First-principles data

Calculations on a (010)-oriented surface of La2MoN4 (space group P21/c) (outermost layer N, subsurface La and LaN2, from the bulk band edges) with HSE06 yield a valence band maximum below the vacuum level of 3.94 eV.

Calculations on a (100)-oriented surface of IrSbP (space group P21/c) (outermost layer Sb, subsurface Ir, from the bulk band edges) with r2SCAN yield a valence band maximum below the vacuum level of 5.04 eV.